DFT results

Task: estimate the r²SCAN result for ScAl3N4 (Cm).
Answer: mean Bader basin volume (Sc) 9.2 Å³, mean Bader basin volume (Al) 4.0 Å³ and mean Bader basin volume (N) 17.4 Å³

Q: What does HSE06 give for Sc4Np4O11 (Pm)?
A: The theoretical band gap is 1.21 eV.

Q: What does r²SCAN give for LaTiPd6 (P4/mmm)?
A: The nearest neighbours (Pd–Pd) is 2.73 Å, the nearest neighbours (Ti–Pd) is 2.73 Å and the nearest neighbours (La–Pd) is 2.87 Å.

Task: estimate the r²SCAN result for CaAuAl (P4/nmm).
Answer: states at Fermi level with spin-orbit coupling 0.47 per eV per atom

Q: What does r²SCAN give for HfTi2InC (P4/mmm)?
A: The magnetic moment is 0.09 μB per atom.

Task: estimate the r²SCAN result for YMg2Ag2 (P-3m1).
Answer: width of hyperbolic range 0.00 eV and mean interband ε2 from 800 to 2500 nm 20

Task: estimate the r2SCAN+rVV10 result for GaAlS3 (C2/m).
Answer: electron effective mass 1.10 electron masses

Q: What does r2SCAN+rVV10 shifted to the HSE06 gap give for C14H14Mn2N2O16P2 (P-1)?
A: The refractive index at 589 nm (at 18° from b) is 1.53, the refractive index at 589 nm (at 13° from c) is 1.81 and the refractive index at 589 nm (at 39° from a) is 1.82.

Task: estimate the r²SCAN result for V4InC2P (P-6m2).
Answer: absorption of a small sphere in water (400 to 700 nm) 12 μm²/μm³ and absorption of a small sphere in water (700 to 1350 nm) 4.5 μm²/μm³

Task: estimate the r²SCAN result for Pt3Se4 (Fd-3m).
Answer: states at Fermi level with spin-orbit coupling 0.28 per eV per atom

Q: What does r2SCAN+U+rVV10 give for TlAgCoBr4 (I-4)?
A: The Curie Weiss temperature is 0.82 K.

Task: estimate the r2SCAN+U+rVV10 result for NiMn2Cl6 (C2/m).
Answer: electron mass within layers 4.9 m_e, electron density of states mass 13 m_e, effective density of conduction states at 300 K 1.2e+21 per cm³, distance to the next conduction band of its spin 0.00 eV, hole mass 4.0 m_e and hole mass within layers 2.9 m_e